{"formula": "InGeSe", "sg": "R-3m", "xc": "DFT-HSE06", "band gap of a free layer in HSE06 [eV]": 1.43}